olivine-type GeLiO4Sc, holes; HSE06 + spin-orbit coupling; maximum power factor per unit relaxation time (PF/τ) at 300 K 15 ×10¹⁰ W/(m K² s); maximum power factor per unit relaxation time (PF/τ) at 600 K 29 ×10¹⁰ W/(m K² s); maximum power factor per unit relaxation time (PF/τ) at 900 K 34 ×10¹⁰ W/(m K² s)
Ag2GeSiTe4 (space group Fmm2), electrons; HSE06 + spin-orbit coupling; max. power factor/τ (Seebeck magnitude ≥ 100 μV/K, T = 300 K) 2.2 ×10¹⁰ W/(m K² s)
3R-tungsten(IV) selenide (space group R3m), electrons; HSE06 + spin-orbit coupling; max. power factor/τ (Seebeck magnitude ≥ 100 μV/K, T = 300 K) 8.4 ×10¹⁰ W/(m K² s)
AgBaFTe (space group P4/nmm), electrons; HSE06 + spin-orbit coupling; max. power factor/τ (Seebeck magnitude ≥ 100 μV/K, T = 300 K) 2.2 ×10¹⁰ W/(m K² s); max. power factor/τ (Seebeck magnitude ≥ 100 μV/K, T = 600 K) 7.5 ×10¹⁰ W/(m K² s); max. power factor/τ (Seebeck magnitude ≥ 100 μV/K, T = 900 K) 28 ×10¹⁰ W/(m K² s)
caesium hexafluoroplatinate(IV) (Cs2PtF6) (space group P-3m1), holes; r2SCAN + spin-orbit coupling (remark: The holes are so heavy that they may hop rather than move in bands, which the calculation assumes); maximum power factor per unit relaxation time (PF/τ) at 300 K 0.31 ×10¹⁰ W/(m K² s); maximum power factor per unit relaxation time (PF/τ) at 600 K 0.16 ×10¹⁰ W/(m K² s); maximum power factor per unit relaxation time (PF/τ) at 900 K 0.11 ×10¹⁰ W/(m K² s)
BaH2O14P4Si (space group P-1), electrons; HSE06 + spin-orbit coupling; maximum power factor per unit relaxation time (PF/τ) at 300 K 3.0 ×10¹⁰ W/(m K² s); maximum power factor per unit relaxation time (PF/τ) at 600 K 8.3 ×10¹⁰ W/(m K² s); maximum power factor per unit relaxation time (PF/τ) at 900 K 14 ×10¹⁰ W/(m K² s)
D022 Ga3Nb, electrons; r2SCAN + spin-orbit coupling (remark: The undoped crystal's own electrons and holes change the coefficient by 10 μV/K or more up to 10²¹ per cm³ at 300 K, up to 10²¹ at 600 K and up to 10²¹ at 900 K, and the second set's often at heavier doping and lower temperature too. Those values, of which some even have their sign reversed, hang on the overlap, and on giving electrons and holes the same relaxation time. HSE06 gives these bands no gap); maximum power factor per unit relaxation time (PF/τ) at 300 K 0.23 ×10¹⁰ W/(m K² s); maximum power factor per unit relaxation time (PF/τ) at 600 K 0.60 ×10¹⁰ W/(m K² s); maximum power factor per unit relaxation time (PF/τ) at 900 K 2.9 ×10¹⁰ W/(m K² s)
divanadium pentoxide (V2O5) (space group Cmcm), holes; HSE06 + spin-orbit coupling; maximum power factor per unit relaxation time (PF/τ) at 300 K 25 ×10¹⁰ W/(m K² s); maximum power factor per unit relaxation time (PF/τ) at 600 K 30 ×10¹⁰ W/(m K² s); maximum power factor per unit relaxation time (PF/τ) at 900 K 31 ×10¹⁰ W/(m K² s)